DFT results

Formula, Space group, System, Theory, Result
InCoF4, P-43m, on the lattice of InTiF4, PBEsol, mean distance to the nearest neighbour 1.944 Å; mean distance from the Co site to its 4 nearest neighbours 1.813 Å
LiHfZr2, Pmm2, at 6 GPa, TPSS, density of states within about 0.2 eV of the Fermi level 1.101 states/eV per atom